{"compound": "monoclinic ordered Fe5Ga0.5Al2.5", "space_group": "C2, monoclinic", "method": "hybrid DFT (HSE06)", "remark": "doubtful: the cell's symmetry or starting geometry may have kept it from a lower structure", "D(E) averaged from about 0.4 eV below to about 0.4 eV above EF [states/eV per atom]": 0.359, "spin polarisation near the Fermi level [%]": -38.56, "largest single-site spin moment (m_max) [Bohr magnetons]": 2.975}